First-principles data

α-cristobalite SiO2(101) slab bearing 4.9 single silanols (≡Si-OH) per square nanometer of surface, band of the bend of OH bonded to Si (mixed with the Si-O stretch of OH bonded to Si; 2 modes per cell) at the reacting site before the step O-SiMe3* + MgCp2 → O-Mg(C5H5)* + Si(C5H5)Me3 (earlier: SiMe3(NMe2) binds at O-H and loses NMe2 as HNMe2), 1.6 nm² cell | rev-vdW-DF2 (remark: not checked against measurements) | IR intensity per cell with the field normal to the surface: 210 km/mol